With r2SCAN meta-GGA, we obtain for Sr15SiO16 (R3m) a B0 of 79 GPa.

Calculations on a (100)-oriented Ir3RhP2 surface (I4_1md) with r2SCAN meta-GGA yield a surface energy of 2.03 J m⁻².

With r2SCAN+U, we obtain for a neutral Ni vacancy in Sc3FeNiLi3O8 (P2) (Ni-rich conditions) an energy of formation of -0.69 eV.

With r2SCAN+rVV10, we obtain for SnLa3Sb4S12 (P1) a B0 of 35 GPa.

Calculations on a (11-1)-oriented Ga5Y17EuSiO36 surface (Cm) with r2SCAN meta-GGA yield a surface energy of 1.07 J m⁻².

Calculations on ordered In0.2Al0.8As (P2_1) with r2SCAN meta-GGA yield a V/N of 23.8 A^3/atom.

Calculations on GdAg24AlRh6F48 (P-1) with r2SCANh (remark: the magnetic order is undecided) yield a largest atomic magnetic moment of 6.85 μ_B and a saturation magnetic polarisation Js of 0.07 T.

With r2SCAN meta-GGA, we obtain for RhZnAl2 (Cmme) a magnetization M of 0.00 μB per atom.